A neutral Ag-on-Au antisite (AgAu) (next to 4 Ag and 8 Au) in Ag1 Au4 (I4/mmm, no. 139) (silver-rich, 25 atoms/cell) was studied in HSE06 (remark: doubtful: it includes the strain energy of another functional's geometry), where its energy of formation equals -0.10 eV.

The neutral Zn vacancy (VZn) (site 2 of 3) in Mg1 S2 Te2 Zn3 (Pm, no. 6) (vs. pure elements, 32 atoms/cell) was studied in HSE06 (remark: doubtful: it includes the strain energy of another functional's geometry), where its energy of formation equals 3.43 eV.

Within HSE06, a neutral Y vacancy (next to 6 Sb) in Y4Sb3Bi (Pm-3m) (32-atom cell, from the pure elements) (remark: doubtful: it includes the strain energy of another functional's geometry) is found to have an energy of formation of 5.51 eV.

Within r2SCAN+rVV10, the neutral H interstitial (H_i) in Ga3 Mo1 (P4_2/mnm, no. 136) (gallium-rich, 32 atoms/cell) is found to have an energy of formation of 0.16 eV.

Within MACE-MPA-0 (machine-learned potential), the neutral Mn vacancy (VMn) in Fe3 Mn2 Ni5 (P2/m, no. 10) (vs. pure elements, 30 atoms/cell) is found to have an energy of formation of 1.30 eV.

Within SevenNet-l3i5 (machine-learned potential), the neutral Ni vacancy (VNi) (8-fold site) in Ni3 Si4 (P-1, no. 2) (nickel-rich, 35 atoms/cell) is found to have an energy of formation of 1.86 eV.

Within SCAN+rVV10, the neutral C interstitial (C_i) in Mo7 W5 (P2/m, no. 10) (tungsten-rich, 24 atoms/cell) (remark: doubtful: it includes the strain energy of another functional's geometry) is found to have an energy of formation of 1.67 eV.

The neutral Sr vacancy (VSr) in Na1 O6 Ru2 Sr1 (Pmc2_1, no. 26) (vs. pure elements, 40 atoms/cell) was studied in PET-OMat-S (machine-learned potential), where its energy of formation equals 6.27 eV.

The neutral N vacancy (VN) (site 3 of 3) in Cl1 N3 Pb1 (P2_1/m, no. 11) (vs. pure elements, 40 atoms/cell) was studied in r2SCAN+rVV10, where its energy of formation equals 0.33 eV.

Within MACE-MPA-0+D3(BJ) (machine-learned potential), the neutral K vacancy (VK) in Ag1 K1 P1 Rb1 (P2_1/m, no. 11) (vs. pure elements, 32 atoms/cell) is found to have an energy of formation of 1.08 eV.

Within OFR2, a neutral Ir-on-In antisite (IrIn) (7-fold site) in In7 Ir3 (Im-3m, no. 229) (iridium-rich, 40 atoms/cell) (remark: doubtful: it includes the strain energy of another functional's geometry) is found to have an energy of formation of 0.98 eV.

Within PET-OMat-S (machine-learned potential), a neutral Pt vacancy in ZrPtSe2Te2 (P-3m1) (24-atom cell, from the pure elements) (remark: doubtful: it includes the strain energy of another functional's geometry) is found to have an energy of formation of 2.50 eV.

Within HSE06, the neutral H vacancy (VH) (2-fold site) in Al1 H5 K2 (P4/mmm, no. 123) (vs. pure elements, 32 atoms/cell) is found to have an energy of formation of 1.39 eV.

Within HSE06, a neutral Pt-on-Ta antisite in Ta2RuPt (I4/mmm) (32-atom cell, from the pure elements) (remark: doubtful: it includes the strain energy of another functional's geometry) is found to have an energy of formation of -0.69 eV.

Within r2SCAN+rVV10, a neutral P-on-Sb antisite (PSb) (site 4 of 7) in Ga4 In4 P1 Sb7 (Pm, no. 6) (vs. pure elements, 32 atoms/cell) (remark: doubtful: it includes the strain energy of another functional's geometry) is found to have an energy of formation of -0.09 eV.

Within BLYP, the neutral O vacancy (VO) (site 2 of 3) in Ag2 O7 P2 (C2/m, no. 12) (vs. pure elements, 33 atoms/cell) (remark: doubtful: it includes the strain energy of another functional's geometry) is found to have an energy of formation of 2.31 eV.

The neutral B interstitial (B_i) in Al5 Cu1 Hf1 (P4/mmm, no. 123) (vs. pure elements, 28 atoms/cell) was studied in HSE06 (remark: doubtful: it includes the strain energy of another functional's geometry), where its energy of formation equals 1.23 eV.

The neutral Sc vacancy (VSc) (site 1 of 3) in Hf1 Mg1 N8 Sc6 (C2/m, no. 12) (vs. pure elements, 48 atoms/cell) was studied in r2SCAN, where its energy of formation equals 9.85 eV.

Within r2SCAN+SOC, a neutral Sn-on-Ag antisite in Au9Ag2Sn (P4/mmm) (24-atom cell, from the pure elements) (remark: doubtful) is found to have an energy of formation of 0.33 eV.

Within HSE06, neutral interstitial Cr (Cr_i) in alpha-chromium (vs. pure elements, 32 atoms/cell) (remark: doubtful: it includes the strain energy of another functional's geometry) is found to have an energy of formation of 6.73 eV.

The neutral Au vacancy (VAu) (site 1 of 5) in Au10 Ba1 Ca1 (Pmmm, no. 47) (vs. pure elements, 24 atoms/cell) was studied in r2SCAN+D3(BJ)+SOC (remark: doubtful: it includes the strain energy of another functional's geometry), where its energy of formation equals 0.87 eV.

The neutral Sc vacancy (VSc) (6-fold site) in C2 Sb1 Sc3 (P6_3/mmc, no. 194) (vs. pure elements, 36 atoms/cell) was studied in MS-B86bl (remark: doubtful: it includes the strain energy of another functional's geometry), where its energy of formation equals 8.28 eV.

Within r2SCAN, a neutral Al-on-Mg antisite in MgSc2Al9 (P4/mmm) (48-atom cell, from the pure elements) is found to have an energy of formation of 0.34 eV.

A neutral Ba-on-Sc antisite (BaSc) in Ba3 O9 Sc2 Ta1 (P-3m1, no. 164) (vs. pure elements, 30 atoms/cell) was studied in r2SCAN+SOC (remark: doubtful: it includes the strain energy of another functional's geometry), where its energy of formation equals 6.21 eV.

Within rev-vdW-DF2, a neutral W-on-Mo antisite (WMo) (next to 2 Ta and 6 W) in Mo6 Ta1 W5 (Immm, no. 71) (vs. pure elements, 24 atoms/cell) (remark: doubtful: it includes the strain energy of another functional's geometry) is found to have an energy of formation of 0.05 eV.

A neutral Sc-on-Hf antisite (next to 4 Ti and 8 Zr) in ScHf2Zr4Ti (P4/mmm) (32-atom cell, from the pure elements) was studied in r2SCAN, where its energy of formation equals -0.02 eV.

The neutral Zn vacancy (VZn) (6-fold site) in Cu6 Mg1 Zn6 (P6/mmm, no. 191) (vs. pure elements, 39 atoms/cell) was studied in r2SCAN, where its energy of formation equals 1.20 eV.

Within PBEsol, a neutral Pt-on-Ti antisite in ZrTiPt2Si2 (P-4m2) (48-atom cell, from the pure elements) is found to have an energy of formation of 4.13 eV.

A neutral Al-on-In antisite (AlIn) in Al1 In2 N4 Sc1 (R-3m, no. 166) (vs. pure elements, 32 atoms/cell) was studied in SevenNet-l3i5 (machine-learned potential), where its energy of formation equals -2.30 eV.

Neutral interstitial Nb (Nb_i) in C2 Nb1 Ta1 (P-6m2, no. 187) (vs. pure elements, 32 atoms/cell) was studied in PBEsol (remark: doubtful), where its energy of formation equals 4.16 eV.

A neutral N vacancy in Hf4BN3 (Pm-3m) (32-atom cell, from the pure elements) was studied in r2SCAN (remark: doubtful), where its energy of formation equals 3.88 eV.

The neutral Hf vacancy (VHf) (14-fold site) in Hf3 Mo2 Pd1 (Cmmm, no. 65) (vs. pure elements, 24 atoms/cell) was studied in MACE-MPA-0 (machine-learned potential), where its energy of formation equals 3.95 eV.